Calculations on a (001) slab of B1 indium nitride (film 18.6 angstroms in thickness) with DFT (PBE) yield an electronic density of states near the Fermi level (within about 0.2 eV) of 0.040 states/eV per atom.
With r2SCAN meta-GGA, we obtain for NbNi3 (space group Pmmn) an electronic density of states near the Fermi level (within about 0.2 eV) of 0.623 states/eV per atom.
With DFT (PBEsol), we obtain for a (110) slab of FeCrV₂ (space group P4/mmm) (film 6.0 angstroms in thickness) (remark: doubtful) an electronic density of states near the Fermi level (within about 0.2 eV) of 1.345 states/eV per atom.
Calculations on a (001) slab of FeB-type titanium monosilicide (film 12.5 angstroms in thickness) with DFT (PBE) yield an electronic density of states near the Fermi level (within about 0.2 eV) of 0.805 states/eV per atom.
Calculations on GaMnGe (space group P4/nmm) with DFT (PBE) yield an electronic density of states near the Fermi level (within about 0.2 eV) of 0.587 states/eV per atom and a maximum spin magnetic moment on a single atom of 1.914 μB. In experiments on it, the ordered moment is 1.66 μB (Cu2Sb type, for Mn, M(I) site).
Calculations on a (001) slab of Ni₃Sb₄ (space group C2/m) (film 10.4 angstroms in thickness) with DFT (PBEsol) yield an electronic density of states near the Fermi level (within about 0.2 eV) of 0.444 states/eV per atom.
Calculations on B2 cobalt aluminide with DFT (PBEsol) yield an electronic density of states near the Fermi level (within about 0.2 eV) of 0.418 states/eV per atom and an average band velocity magnitude at E_F of 3.232 10⁵ m/s.
With DFT (PBE), we obtain for a (100) slab of iridium oxide (space group P4₂/mnm) (film 9.0 angstroms in thickness) an electronic density of states near the Fermi level (within about 0.2 eV) of 0.730 states/eV per atom.
Calculations on a (001) slab of TiGeSi (space group C2/c) (film 10.9 angstroms in thickness) with DFT-LDA yield an electronic density of states near the Fermi level (within about 0.2 eV) of 0.690 states/eV per atom.
With r2SCAN meta-GGA, we obtain for the (010) surface of W3MoSi8 (space group Immm) (3.9 Å film) an electronic density of states near the Fermi level (within about 0.2 eV) of 1.033 states/eV per atom.
With r2SCAN meta-GGA, we obtain for a (010) slab of Al₃CoRhRu (space group Amm2) (film 8.3 angstroms in thickness) an electronic density of states near the Fermi level (within about 0.2 eV) of 0.546 states/eV per atom.
Calculations on hexagonal close-packed titanium with DFT (PBEsol) yield an electronic density of states near the Fermi level (within about 0.2 eV) of 1.122 states/eV per atom and an average band velocity magnitude at E_F of 2.662 10⁵ m/s.
Calculations on a sheet of tetragonal iron(II) telluride (space group P4/nmm) (4L) with rev-vdW-DF2 yield an electronic density of states near the Fermi level (within about 0.2 eV) of 0.692 states/eV per atom, a spin polarization around the Fermi energy of 13.46 % and a maximum spin magnetic moment on a single atom of 1.981 μB.
With WC, we obtain for CuNi3 (space group Pm-3m) (remark: doubtful) an electronic density of states near the Fermi level (within about 0.2 eV) of 1.211 states/eV per atom, an average band velocity magnitude at E_F of 2.626 10⁵ m/s and a spin polarization around the Fermi energy of -60.09 %.
Calculations on a sheet of ordered ZrSe₁.₅Te₀.₅ (space group Cm) (number of layers: 1) with PBE+D3(BJ) (remark: doubtful) yield an electronic density of states near the Fermi level (within about 0.2 eV) of 0.139 states/eV per atom.
With DFT (PBE), we obtain for a (110) slab of InAgYNa (space group P4mm) (film 5.1 angstroms in thickness) (remark: doubtful) an electronic density of states near the Fermi level (within about 0.2 eV) of 0.425 states/eV per atom.
Calculations on a (110) slab of rock-salt zirconium nitride (space group Fm-3m) (film 4.8 angstroms in thickness) with WC yield an electronic density of states near the Fermi level (within about 0.2 eV) of 0.597 states/eV per atom.
With revPBE, we obtain for Si₂CGe (space group R3m) an electronic density of states near the Fermi level (within about 0.2 eV) of 0.221 states/eV per atom and an average band velocity magnitude at E_F of 6.955 10⁵ m/s.
With DFT (PBEsol), we obtain for PdPtGeSi (space group P2₁/m) an electronic density of states near the Fermi level (within about 0.2 eV) of 0.263 states/eV per atom.
With DFT (PBEsol), we obtain for a (110) slab of MoTiSi₄ (space group F222) (film 6.0 angstroms in thickness) an electronic density of states near the Fermi level (within about 0.2 eV) of 0.587 states/eV per atom.
Calculations on a sheet of 1T-titanium diselenide (number of layers: 1) with vdW-DF yield an electronic density of states near the Fermi level (within about 0.2 eV) of 0.278 states/eV per atom.
With DFT (PBE), we obtain for the (110) surface of PtNiSi2 (space group P4mm) (9.2 Å film) an electronic density of states near the Fermi level (within about 0.2 eV) of 0.212 states/eV per atom.
Calculations on L12 NiFe₃ (space group Pm-3m) with WC yield an electronic density of states near the Fermi level (within about 0.2 eV) of 1.340 states/eV per atom, a spin polarization around the Fermi energy of -37.48 % and a maximum spin magnetic moment on a single atom of 2.430 μB.
Calculations on a (100) film of SnAg₃ (~7 Å thick, outermost Ag replaced by Cu) with DFT (PBE) (remark: doubtful) yield an electronic density of states near the Fermi level (within about 0.2 eV) of 0.432 states/eV per atom.